Calculations on Sc2TeSe (P63/mmc) with LDA (remark: doubtful: it includes the strain energy of another functional's geometry) yield a heat of formation of -1.58 eV per atom.
When MgTe (wurtzite, P63mc) is measured, the formation enthalpy is -209.3 kJ/mol (298 K). Calculations on MgTe (P42/mnm) with r²SCAN yield a heat of formation of -1.03 eV per atom.
With HSE, we obtain for Pd2Au3CuSn6 (P-3m1) (remark: doubtful: it includes the strain energy of another functional's geometry) a heat of formation of -0.30 eV per atom.
With r²SCAN, we obtain for Zn2AlBa12 (No. 87) a heat of formation of -0.08 eV per atom.
Calculations on Al2CoSi2 (No. 12) with LDA (remark: doubtful: it includes the strain energy of another functional's geometry) yield a heat of formation of -0.35 eV per atom.
With GGA-PBEsol, we obtain for Ba2PN3 (No. 63) a heat of formation of -0.97 eV per atom.
With HSE, we obtain for InAlSc4N6 (No. 65) a heat of formation of -1.48 eV per atom.
With r²SCAN+SOC, we obtain for TiTe4 (P4/mcc) (remark: doubtful: it includes the strain energy of another functional's geometry) a heat of formation of -0.46 eV per atom.
With MS2, we obtain for Pb3Sn3SeTe5 (P2/m) (remark: doubtful: it includes the strain energy of another functional's geometry) a heat of formation of -0.33 eV per atom.
Calculations on Ta3ReSe8 (Imm2) with r²SCAN+rVV10 yield a heat of formation of -0.82 eV per atom.
Calculations on BiNbTi2Zr4 (No. 38) with vdW-DF3-opt2 yield a heat of formation of -0.04 eV per atom.
With r²SCAN+SOC, we obtain for InAlMg6Sr (No. 99) (remark: doubtful: it includes the strain energy of another functional's geometry) a heat of formation of -0.14 eV per atom.
Calculations on a sheet of W3Mo2S10 (Cm) (1 layer) with LDA (remark: doubtful: it includes the strain energy of another functional's geometry) yield a heat of formation of -1.09 eV per atom.
With r²SCAN, we obtain for Nb2TaW6 (C2/m) a heat of formation of -0.07 eV per atom.
Calculations on ordered Sr2Si0.5Ge0.5O4 (No. 65) with HSE yield a heat of formation of -2.73 eV per atom.
With PET-OMat-S (machine-learned potential), we obtain for ordered Cs0.5Rb1.5IrClBr5 (No. 25) a heat of formation of -1.16 eV per atom.